First-principles data

Compound & System & Functional & Remark & Result \\
\hline
amorphous Ga-Zn oxide (Ga:Zn = 1:1) & O atom (bonded to 1 Ga and 2 Zn; 2.60 Å from the defect) at interstitial H (charge -1; as a hydroxyl; nearest metals Zn at 2.2 Å, Zn at 2.5 Å, Ga at 2.7 Å, Ga at 2.8 Å and Ga at 3.0 Å) & HSE06 on r2SCAN geometries & such values missed their lab check; a learned potential made the glass; metals trap two of the electrons & ¹⁷O quadrupole coupling C_Q (eQV_zz/h) 4.26 MHz \\
non-crystalline In–Ga–Zn oxide with [In]:[Ga]:[Zn] = 1:2:1 & Ga atom (bonded to 5 O; to 4 O without the defect; 3.60 Å from the defect) at an O vacancy holding two H (charge 0; as two H on metals; the missing O was bonded to 2 Ga and 1 Zn; nearest metals Ga at 1.7 Å, Zn at 2.6 Å, Ga at 2.6 Å, Ga at 3.1 Å and Ga at 3.1 Å) & LAK on r2SCAN geometries & such values missed their lab check; a learned potential made the glass; includes a lasting rearrangement of the glass; the sign means little, as η is near 1 & ⁷¹Ga NMR quadrupolar coupling parameter C_Q -11.3 MHz \\